Computed values

SOGGA gives a (110) slab of Ru$_5$Nb$_2$Ti$_3$ (P4/mmm) (6.5 Å thick film) (remark: doubtful) a D(E) averaged from about 0.2 eV below to about 0.2 eV above E$_F$ of 0.746 states/eV per atom.